compound, symmetry, system, theory, remark, result
Pd4InSn2Sb, #25, -, N12, -, density of states within about 0.2 eV of the Fermi energy 0.392 states/eV per atom
HfZrVS6, P312, -, rev-vdW-DF2, -, density of states within about 0.2 eV of the Fermi energy 0.506 states/eV per atom; degree of spin polarisation around E_F 96.89 %; max. atomic spin moment m_s 1.010 μB
δ-AuSn, #194, ε_biax = -2% in the (0001) plane, LAK, -, density of states within about 0.2 eV of the Fermi energy 0.361 states/eV per atom; mean Fermi velocity ⟨v_F⟩ 11.46 10⁵ m/s; mean biaxial stress (tension positive) -1.503 GPa
AgTeS2, Pmn21, -1% biaxial strain in the (010) plane, HISS+SOC, -, density of states within about 0.2 eV of the Fermi energy 0.113 states/eV per atom
Sc2Mn4SiGeC2, #38, applied [100]–[001] shear of +4.5%, r2SCAN+rVV10, -, density of states within about 0.2 eV of the Fermi energy 0.413 states/eV per atom; degree of spin polarisation around E_F -13.03 %; max. atomic spin moment m_s 1.902 μB
MnFe2In3, #123, -, r²SCAN, not the ground state; doubtful: it relaxed to a cell whose proportions differ from the given one's by over 8%, density of states within about 0.2 eV of the Fermi energy 0.467 states/eV per atom; degree of spin polarisation around E_F -32.54 %; Hill shear modulus 44.49 GPa; VRH Young's modulus 113.6 GPa; elastic constant C11 182.6 GPa; elastic constant C12 43.87 GPa
Nb4PbGaC2, #187, -, TPSS, -, density of states within about 0.2 eV of the Fermi energy 0.464 states/eV per atom
CoNb6, #139, "uniaxially strained by +1.5% along [001], zero transverse strain", r²SCAN, -, density of states within about 0.2 eV of the Fermi energy 1.071 states/eV per atom; E_strain 2.740 meV atom⁻¹; stress along the uniaxial loading direction (positive for tension) 3.877 GPa
Cu3AsCl3, Pm, -, PBEsol, -, density of states within about 0.2 eV of the Fermi energy 0.108 states/eV per atom; Hill shear modulus 14.42 GPa; VRH Young's modulus 37.63 GPa; Poisson's ratio from the Hill-averaged bulk and shear moduli 0.304; polycrystalline longitudinal sound velocity 3.464 km s⁻¹; polycrystalline shear wave velocity 1.837 km s⁻¹
Hf2Zr3N4, #164, -, LDA, "doubtful: the average over energy may be far from the value at the Fermi level itself, and can even change the other way", density of states within about 0.2 eV of the Fermi energy 0.452 states/eV per atom
Pd6NiBi, #123, -, PBEsol+SOC, -, density of states within about 0.2 eV of the Fermi energy 1.407 states/eV per atom; max. atomic spin moment m_s 0.670 μB; largest absolute orbital contribution to an atom's magnetic moment 0.091 μB
NbW3Mo, #42, under 8 GPa, MS-PBEl, -, density of states within about 0.2 eV of the Fermi energy 0.430 states/eV per atom